| Compound | Space group | Case | Functional | Near-Fermi-level density of states (DOS, window half-width ≈ 0.4 eV) [states/eV per atom] |
|---|---|---|---|---|
| tetragonal Hf4GeSi | P4/mcc, no. 124 | zirconium atom occupying a hafnium lattice site, site fraction 1/16 | r2SCAN+SOC | 0.408 |
| Nb6Mo5Ge | C2/m | W substituting for Mo (site 3 of 3), 1 in 10 | HSE06 | 0.475 |